Q: What does r²SCAN ΔSCF on r²SCAN+rVV10 geometries give for a C atom (bonded to H, 2 C and In; one of 3 alike) of intact adsorbed InCp on bare Cu(111) slab (surface concentration Γ = 1.14 nm⁻²) (remark: not checked against measurements)?
A: The initial-state part of the C 1s shift (relative to C bonded to H, 2 C and In in gaseous InCp, after adding the adsorbate-free surface's work function) is 1.39 eV.

Task: estimate the r²SCAN ΔSCF result for a complex of a substitutional C impurity at the Al site and a substitutional Ge impurity at the Al site in α-aluminium oxide (charge 0, atom: C with 3 O at 1.50 to 1.51 Å and 1 Al at 2.10 Å, part of the defect) (remark: such values missed their lab check).
Answer: initial-state contribution to the C 1s core-level shift relative to substitutional C on the Al site in charge state +1 -4.34 eV